r²SCAN+rVV10 run on SH/H-terminated Ge(100)-(2×1) (one of each per dimer, all SH on the same side of the dimer row), band of the umbrella of CH3 bonded to N (6 modes per cell) at the reacting site after the step S-H* + Hf(NMe2)4 → S-Hf(NMe2)3* + HNMe2, cell area 1.3 nm² (remark: the product may have lower forms) finished: mean harmonic wavenumber weighted by IR intensity = 1449 1/cm, harmonic wavenumber after deuteration (H → D) = 1100 1/cm
r²SCAN+rVV10 run on hydroxylated m-HfO₂(1̄11) with 2.3 terminal and 2.3 bridging OH groups per nm², band of the bend of OH bonded to two Hf (the higher in wavenumber of 2 such; 2 modes per cell) at the reacting site before the step O-H* + MoF6 → O-MoF5* + HF, cell area 1.3 nm² (remark: such values missed their lab check in r2SCAN+rVV10; other bonds also changed, which the equation doesn't show) finished: mean harmonic wavenumber weighted by IR intensity = 1083 1/cm, harmonic wavenumber after deuteration (H → D) = 786 1/cm
rev-vdW-DF2 run on amorphous InGaZnO₄ surface with 6.9 OH groups per nm², band of the Ga-O stretch of OH bonded to Ga (the higher in wavenumber of 2 such; one mode per cell) at the reacting site before the step O-H* + TiCl4 → O-TiCl3* + HCl, cell area 1.2 nm² (remark: such values missed their lab check in r2SCAN+rVV10; one small patch, and a learned potential made the glass) finished: harmonic vibrational wavenumber ν̃ = 641 1/cm
GGA-PBEsol run on low-cristobalite SiO₂(101) (single-silanol coverage: 4.9 nm⁻²), band of the O-H stretch of weakly hydrogen-bonded OH bonded to Si (the higher in wavenumber of 2 such; 2 modes per cell) at the reacting site before the step O-H* + Si(nPr)Cl3 → O-Si(nPr)Cl2* + HCl, cell area 1.6 nm² (remark: such values missed their lab check in r2SCAN+rVV10) finished: mean harmonic wavenumber weighted by IR intensity = 3588 1/cm
rev-vdW-DF2 run on bare Ir(111), band of the rock of CH3 bonded to Ir (2 modes per cell) at the reacting site after the step Pt(MeCp)Me3 → Pt(MeCp)Me2* + Me*, 1.0 nm² cell (remark: such values missed their lab check in r2SCAN+rVV10; other bonds also changed, which the equation doesn't show; the product may have lower forms) finished: mean harmonic wavenumber weighted by IR intensity = 743 1/cm
PBEsol at r²SCAN's lattice run on ordered Hf₀.₅Zr₀.₅O₂ [#7], carbon-on-oxygen substitution paired with an aluminum-on-hafnium substitution, polar orthorhombic phase, Hf and Zr in alternate (001) planes, charge 0, at a 3-fold site of O, C1 symmetry, local vibrational mode: the highest of 2, shared by the defect's C and Al (remark: its lab check passed, but had no case like this) finished: ω_harm = 848 1/cm
GGA-PBEsol run on OH/NH-terminated β-Si₃N₄(0001) (6.0 OH nm⁻², 6.0 NH nm⁻²), band of the rock of CH3 bonded to N (the 2nd highest in wavenumber of 3 such; 3 modes per cell) at the reacting site after the step O-H* + Hf(NMe2)4 → O-Hf(NMe2)3* + HNMe2, cell area 1.5 nm² (remark: such values missed their lab check in r2SCAN+rVV10; the product may have lower forms) finished: mean harmonic wavenumber weighted by IR intensity = 1104 1/cm
RPBE at r²SCAN's lattice run on rutile SnO2 [P42/mnm], Ga on Sn's site next to interstitial H, charge 0, Cs symmetry, local vibrational mode: the 3rd highest of 4, a bend or wag of H across its bond to O finished: ω_harm = 912 1/cm
r²SCAN run on cubic BAs [F-43m], C on As's site next to a vacancy of B, charge -1, C3v symmetry, local vibrational mode: the 5th highest of 5, 2-fold degenerate, in a phonon gap (remark: its lab check passed, but had no case like this; the ground state's spin is unsure; another spin is lower in r2SCAN) finished: ω_harm = 408 1/cm, vibrational frequency in the harmonic approximation with the defect's C labelled as ¹³C rather than ¹²C = 403 1/cm
GGA-PBEsol run on otherwise hydrogen-terminated Si(110) surface, band of the antisymmetric Ge-H stretch of GeH3 bonded to Si (2 modes per cell) at the reacting site after the step Ge2H6(g) → GeH3* + GeH3* (at two top atoms that face each other across a trough (bare Si and bare Si)), cell area 1.3 nm² (remark: the product may have lower forms) finished: mean harmonic wavenumber weighted by IR intensity = 2094 1/cm
rev-vdW-DF2 run on clean (111) surface of rhodium, band of the symmetric Rh-O stretch of O bonded to three Rh (one mode per cell) at the reacting site after the step OMe* → O* + CH3* (earlier: OMe is adsorbed alone), cell area 1.0 nm² (remark: such values missed their lab check in r2SCAN+rVV10; the product may have lower forms) finished: harmonic vibrational wavenumber ν̃ = 521 1/cm
r²SCAN+rVV10 run on (NH₂ + H)/AlN(101̄0) at full coverage (one NH₂ atop each surface Al, one H atop each surface N), band of the C-C stretch of CH3 bonded to C (mixed with the rock of CH3 bonded to C; the higher in wavenumber of 2 such; 2 modes per cell) at the reacting site after the step N-H* + Hf(NEtMe)4 → N-Hf(NEtMe)3* + HNEtMe, cell area 0.9 nm² (remark: noisy force constants; the product may have lower forms) finished: mean harmonic wavenumber weighted by IR intensity = 1057 1/cm
rev-vdW-DF2 run on hydroxylated α-Al₂O₃(11̄02) with terminal and bridging OH densities of 4.1 and 4.1 nm⁻², band of the bend of OH bonded to three Al (the 3rd highest in wavenumber of 4 such; one mode per cell) at the reacting site after the step O-H* + HfCl4 → O-HfCl3* + HCl, cell area 1.2 nm² (remark: such values missed their lab check in r2SCAN+rVV10; the product may have lower forms) finished: harmonic vibrational wavenumber ν̃ = 927 1/cm
RPBE at r²SCAN's lattice run on bixbyite indium sesquioxide, fluorine-on-oxygen substitution paired with a carbon-on-oxygen substitution, charge +1, C1 symmetry, local vibrational mode: the highest of 3, mainly a stretch of In-C (remark: its lab check passed, but had no case like this) finished: ω_harm = 718 1/cm
rev-vdW-DF2 run on Ru(0001), with a quarter layer of O in hcp hollows (2×2), band of the antisymmetric deformation of CH3 bonded to N (mixed with the umbrella of CH3 bonded to N; the highest in wavenumber of 3 such; one mode per cell) at the reacting site after the step SiMe3(NMe2) → SiMe3* + NMe2*, cell area 1.0 nm² (remark: such values missed their lab check in r2SCAN+rVV10; the product may have lower forms) finished: harmonic vibrational wavenumber ν̃ = 1490 1/cm
r²SCAN+rVV10 run on 4H-SiC(0001) with each surface Si atom singly terminated by hydrogen, gain peak (mostly the antisymmetric deformation of CH3 bonded to N; the lower in wavenumber of 2 such) in the infrared difference spectrum (after less before, reacting groups only, field normal to the surface, 20 cm-1 line width) of the step Si-H* + Hf(NMe2)4 → Si-Hf(NMe2)3* + HNMe2, cell area 1.0 nm² (remark: the product may have lower forms) finished: harmonic vibrational wavenumber ν̃ = 1466 1/cm